Computed values

- rutile tin(IV) oxide (space group No. 136), P at the O position (P$_\text{O}$): r2SCAN meta-GGA Bader charge on P for defect charge state q = +7 3.87 e